{"formula": "rhombohedral Bi2Te3", "case": "palladium interstitial (Pd_i)", "xc": "DD-RSH-CAM", "remark": "this charge state isn't settled", "r_min(Pd–Te), charge state q = +1 [Å]": 2.84}